r²SCAN gives orthorhombic CaGe<sub>6</sub>N<sub>8</sub> in Imm2 a theoretical E<sub>g</sub> of 3.5 eV.

Boltzmann equation in r²SCAN gives tetragonal AgIn<sub>3</sub>P<sub>2</sub>Te<sub>2</sub> in P-4m2 a proportion of κ<sub>L</sub> due to wave-like phonon tunnelling at room temperature (Boltzmann equation, r2SCAN) of 3.37 %, a lattice thermal conductivity anisotropy κ<sub>max</sub>/κ<sub>min</sub> at room temperature (r2SCAN) of 2.28, a smallest principal value of the lattice thermal conductivity tensor at room temperature calculated with the r²SCAN functional of 1.38 W/mK, a mean fractional phonon linewidth ⟨Γ/ω⟩ at room temperature from r²SCAN of 2.6 % and an average κ<sub>L</sub> at room temperature (BTE, r2SCAN) of 2.55 W/mK.

r²SCAN predicts that orthorhombic B<sub>6</sub>Mn<sub>5</sub> in Cmmm has a shear modulus of elasticity of 190 GPa and an E of 453 GPa.

HSE06 predicts that Bi2GeO5 in Cmc21 has a theoretical minimum vertical gap between the valence and conduction bands of 3.91 eV. Experimentally, Bi2GeO5 (orthorhombic, Cmc21) has an optical gap of 3.35 eV (powder, nanostructure, from absorption edge near 370 nm, nanosheet microflowers, UV-vis diffuse reflectance).

r²SCAN predicts that trigonal Au<sub>2</sub>Cd<sub>3</sub> in P-3m1 has a volumetric mass density of 11.45 g/cc, a formation energy ΔE<sub>cp</sub> relative to the most competing phases of -8 meV atom⁻¹, an E<sub>coh</sub> of 2.22 eV atom⁻¹ and a Fermi-level density of states of 0.33 per eV per atom.

r²SCAN predicts that orthorhombic RhY<sub>3</sub> in Pnma has a maximum on-site magnetic moment of 0.05 μ_B, a magnetization of 0.06 T, an unsigned degree of spin polarisation at E<sub>F</sub> of 5 % and a min(E<sub>non</sub>-FM) − E<sub>FM</sub> of 8 meV per magnetic atom.

DD-RSH-CAM with spin-orbit coupling gives trigonal BaGeO<sub>6</sub>Te in P312 a theoretical E<sub>g</sub> of 7.1 eV.

HSE06 predicts that NaTlNiF6 in P-31c has a theoretical minimum vertical gap between the valence and conduction bands of 4.06 eV, a volumetric mass density of 5.16 g/cc and a formation energy ΔE<sub>cp</sub> relative to the most competing phases of 15 meV atom⁻¹.